First-principles data

free-standing ML h-BN containing the C_B–H adatom complex
functional: HSE06
remark: such sites, shapes and spins missed their lab check
nearest-neighbour C–H distance in charge state +1: 1.14 Å
net atomic charge of C from Bader analysis, charge state +1: 1.06 e
nearest-neighbour H–C distance in charge state +1: 1.14 Å
net atomic charge of H from Bader analysis, charge state +1: 0.12 e
net spin magnetic moment (q = 0): 0.0 Bohr magnetons
nearest-neighbour C–H distance in charge state 0: 1.10 Å